Calculated properties

Calculations on LaY₁₂In₃ in P4/mmm, No. 123 with r²SCAN yield a volume of 30.4 Å³/atom. With r²SCAN, we obtain for Ba3MgIn3 in C2/m a mean Bader charge (Ba) of 1.13 e, a mean Bader charge (Mg) of 1.04 e and a mean Bader charge (In) of -1.48 e. Calculations on Hf₃Ni₄Ge₂Si₂ in Immm, No. 71 with r²SCAN yield an elastic constant (C11) of 324 GPa, an elastic constant (C12) of 125 GPa, an elastic constant (C13) of 101 GPa, an elastic constant (C22) of 310 GPa, an elastic constant (C23) of 94.2 GPa and an elastic constant (C33) of 352 GPa. With r²SCAN, we obtain for Mg₆NiAu₅ in Cmmm, No. 65 a volume of 16.9 Å³/atom. Calculations on Ba₃In₄Bi₄ in Immm, No. 71 with r2SCAN+rVV10 yield a colour CIELAB (L*) of 77, a colour CIELAB (a*) of 2, a colour CIELAB (b*) of -5 and a colour CIELAB (C*) of 5. With r2SCAN+rVV10, we obtain for NaBaBSe3 in C2/m an electron density of states mass of 1.4 m_e, an effective density of conduction states at 300 K of 4.3e+19 per cm³, a distance to the next conduction band of 0.37 eV, a hole mass of 0.80 m_e, a hole density of states mass of 2.1 m_e and an effective density of valence states at 300 K of 7.7e+19 per cm³. With r²SCAN, we obtain for PtAg₅ in Cm, No. 8 a plasma frequency of 6.96 eV, a rms Fermi velocity of 10.1 ×10⁵ m/s, a resistivity times mean free path of 10.7 ×10⁻¹⁶ Ω m², a lowest plasma frequency of 6.53 eV, a highest plasma frequency of 7.45 eV and a resistivity times mean free path along best axis of 8.60 ×10⁻¹⁶ Ω m². Calculations on Mn4P6N12S in I-43m with r²SCAN yield a mean Bader basin volume (Mn) of 12.4 Å³, a mean Bader basin volume (P) of 3.4 Å³, a mean Bader basin volume (N) of 15.4 Å³ and a mean Bader basin volume (S) of 31.7 Å³.